Task: estimate the hybrid DFT (HSE06) result for InSr2 [I4/mmm] (remark: doubtful: it includes the strain energy of another functional's geometry).
Answer: enthalpy of formation -0.32 eV per atom

Q: What does r²SCAN50 give for ordered AlAs0.25Sb0.75 [Pmm2]?
A: The calculated min. direct gap is 3.419 eV.